formula; space group; case; experiment; method; remark; surface energy [J/m2]
ScIr3B; Pm-3m; (100) surface; -; r²SCAN; -; 2.16
Pt3Ce; Pm-3m, cubic; (221) surface; -; r²SCAN; -; 1.65
AlLa3; Pm-3m, cubic; (211) surface; -; r²SCAN; -; 0.90
La2TeCl2; R-3m, rhombohedral; (0001) surface; -; r2SCAN+rVV10; -; 0.11
CdAuNb4; Cmmm, orthorhombic; (110) surface; -; r²SCAN; -; 1.95
Rh8Ta3Hf3B6; Pm-3m, cubic; (100) surface; -; r²SCAN; -; 0.33
WIr3; Pm-3m; (111) surface; -; r²SCAN; -; 2.47
CaF2; Fm-3m, cubic; (110) surface; CaF2 (Fm-3m): surface energy 0.45 J/m² (experimental); r²SCAN; -; 0.66
Zn3V; P4/mmm, tetragonal; (110) surface; -; r²SCAN; -; 1.73
rock-salt YS; Fm-3m; (100) surface; -; PBE; -; 0.53
B2 ScIr; Pm-3m; (110) surface; -; r²SCAN; -; 2.09
Os2ScSb; Fm-3m, cubic; (311) surface; -; r2SCAN+rVV10; -; 2.56
Rh2YB2C; I4/mmm, tetragonal; (101) surface; -; r²SCAN; -; 2.05
Rh3ZrB; Pm-3m, cubic; (100) surface; -; r²SCAN; -; 2.24
PdRhY2; Fm-3m, cubic; (111) surface; -; r²SCAN; -; 1.29
VHfSi; I4/mmm, tetragonal; (112) surface; -; r²SCAN; -; 2.30
Al3Ti5; I4/mmm, tetragonal; (112) surface; -; r²SCAN; -; 2.12
B2 AlRu; Pm-3m, cubic; (310) surface; -; r²SCAN; -; 2.71
Cd2Pd3Zr; P-3m1, trigonal; (0001) surface; -; r²SCAN; -; 1.07
YCu; Pm-3m; (110) surface; -; r²SCAN; -; 1.16
CsCl-type PtSc; -; (110) surface; -; r²SCAN; -; 1.27
TaIr; Pm-3m; (211) surface; -; r²SCAN; -; 0.64
YB6; Pm-3m, cubic; (100) surface; -; r²SCAN; perhaps lowered by a distortion; 2.07
LuNi2 Laves phase; Fd-3m; (100) surface, another cut, no spin; -; r²SCAN; -; 2.00
Pd2IrHf; P4/mmm, tetragonal; (111) surface; -; r²SCAN; -; 2.12
Ti3Pt; Pm-3m; (111) surface; -; r²SCAN; -; 2.10
B2 ScAl; Pm-3m; (211) surface; -; r²SCAN; -; 1.50
BiOCl; R-3m, rhombohedral; (0001) surface; -; r2SCAN+rVV10; -; 0.11
Pt2Lu; Fd-3m, cubic; (111) surface; -; r²SCAN; -; 1.74
zincblende InAs; -; (311) surface; InAs (F-43m): surface energy 0.43 J/m² (single crystal, (110) face, indentation); PBE; -; 0.57
Bi2OCl2F2; C2/m, monoclinic; (40-1) surface; -; r2SCAN+rVV10; -; 0.27
OsNiTi2; Fm-3m, cubic; (111) surface; -; r²SCAN; -; 2.30